Computed values

| Formula | Space group | Case | Functional | Remark | Result |
|---|---|---|---|---|---|
| monoclinic ZrTiTe$_{3}$ (zirconium titanium telluride) | P2$_{1}$/m, #11 | (100) slab, 13.5 Å thick film | hybrid DFT (HSE06) | - | calculated bandgap energy 0.00 eV |
| ZrWTi3C5 | R3m | Nb substituting for Zr, 1 in 4 | hybrid DFT (HSE06) | - | DOS within ~0.4 eV of E$_{F}$ 0.203 states/eV per atom |
| (001) orthorhombic Nb-W-Mo compound Nb$_{3}$WMo$_{2}$ surface | Imma, #74 | 20.3 Å thick film | DFT (r2SCAN) | - | DOS within ~0.2 eV of E$_{F}$ 0.724 states/eV per atom |
| tetragonal In$_{2}$Al$_{5}$Sb$_{7}$ (indium aluminum antimonide) | I$\bar{4}$m2, #119 | Sn-on-Al substitution (site 3 of 3), 1/10 substitution | optB88-vdW | - | calculated maximum gap around the Fermi energy 0.227 eV; calculated gap between the highest occupied and lowest unoccupied levels 0.000 eV |
| CaNiIn4 | Cmcm | (110) surface, 4.2 Å film | HISS | doubtful | DOS within ~0.2 eV of E$_{F}$ 0.533 states/eV per atom |
| orthorhombic ScVSb (scandium vanadium antimonide) | Pnma, #62 | (001) slab, 12.6 Å thick film | HISS | - | calculated bandgap energy 0.00 eV |
| monoclinic Sc$_{8}$C$_{2}$O | C2/m, #12 | - | hybrid DFT (HSE06) | - | DOS within ~0.4 eV of E$_{F}$ 0.776 states/eV per atom |
| RbCaH3 | Pm-3m | Y substituting for Ca, 25% Y | DFT (LDA) | - | calculated maximum gap around the Fermi energy 2.444 eV; calculated gap between the highest occupied and lowest unoccupied levels 0.000 eV |
| monoclinic Ga$_{6}$Al$_{2}$N$_{5}$P$_{3}$ | Cm, #8 | neutral Cu interstitial defect, 32-atom host supercell, chemical potentials taken from the elemental phases | r2SCAN+D4 | doubtful: it includes the strain energy of another functional's geometry | energy of formation 2.77 eV |
| trigonal CsNaPbF$_{6}$ (cesium sodium lead fluoride) | P312, #149 | In-on-Pb substitution, doped with 25% indium | hybrid DFT (HSE06) | doubtful | calculated maximum gap around the Fermi energy 3.007 eV |
| monoclinic Co-Ag-Sn compound Co$_{2}$AgSn$_{4}$ | C2/m, #12 | - | DFT-PBEsol | - | DOS within ~0.4 eV of E$_{F}$ 0.606 states/eV per atom |
| α-CuAlBr4 | P-42c | (101) surface, 5.0 Å film | HSE12 | - | IP 7.56 eV |
| Cu2ZnSiSe2Te2 | Fmm2 | neutral Te-on-Si antisite, 32-atom cell, from the pure elements | hybrid DFT (HSE06) | doubtful: it includes the strain energy of another functional's geometry | energy of formation 2.51 eV |
| GeO$_{2}$ | - | (001) film, with a thickness of about 10 Å | DFT-PBEsol | - | EA 5.79 eV |
| La8AsTe4S3 | R-3m | neutral As interstitial, 32-atom cell, from the pure elements | rev-vdW-DF2 | doubtful: it includes the strain energy of another functional's geometry | energy of formation 2.37 eV |
| hexagonal Ti$_{4}$RuAlN$_{2}$ (titanium ruthenium aluminum nitride) | P$\bar{6}$m2, #187 | - | optPBE-vdW | doubtful: it includes the strain energy of another functional's geometry | formation energy -1.18 eV atom⁻¹ |
| Zn7S4Se3 | R3m | P substituting for S (site 1 of 4), 8.33% P | r2SCAN+D3(BJ) | - | calculated maximum gap around the Fermi energy 2.108 eV; calculated gap between the highest occupied and lowest unoccupied levels 0.000 eV |
| A15 Nb$_{3}$Au | - | Li-on-Nb substitution, 1/24 substitution | DFT (r2SCAN) | - | a 5.207 Å; average nearest-neighbor distance at the 14-coordinate dopant site 3.014 Å; volume change per atom -0.549 % |
| Ba-Mg-Au-Zn compound BaMgAu$_{2}$Zn | - | (100) film, thickness ≈ 9 Å, Cd substituted for the outermost Au | HISS | - | DOS within ~0.2 eV of E$_{F}$ 0.552 states/eV per atom |
| (101) tetragonal Ba-Rh-Pd-Ga compound Ba$_{2}$RhPdGa surface | P4/nmm, #129 | 8.5 Å thick film | DFT (r2SCAN) | - | calculated bandgap energy 0.00 eV |
| (101) tetragonal Ti-Zn compound TiZn surface | P4/mmm, #123 | 9.0 Å thick film | DFT (LDA) | - | DOS within ~0.2 eV of E$_{F}$ 1.370 states/eV per atom |
| RhAs2 | P21/c | (001) surface, 11.2 Å film | vdW-DF-cx | doubtful: it includes the strain energy of another functional's geometry | specific surface energy 1.38 J/m² |
| monoclinic Pb$_{2}$PdCl$_{6}$ (lead palladium chloride) | P2$_{1}$/c, #14 | (001) slab, 16.1 Å thick film | r2SCAN+rVV10 | - | IP 6.45 eV |
| cubic Au-Zn-Cu compound Au$_{12}$ZnCu$_{3}$ | Im$\bar{3}$m, #229 | - | DFT-PBEsol | - | formation energy -0.06 eV atom⁻¹ |